DFT (PBEsol) gives substitutional S (Au site) at the 1/2⟨110⟩ dislocation of 60° character in Au [Fm-3m, no. 225] (Burgers vector b = 1/2⟨110⟩, ξ = ⟨110⟩, glide on (111), linear defect density of 1 per 8.7 Å) a distance from S to its nearest atom (at the core) of 2.46 Å, a Löwdin charge of S (at the core) of -0.52 e, a distance of its best site from the core's centre of 4.2 Å and an excess Voronoi volume of its best site in the clean core of 4.7 %.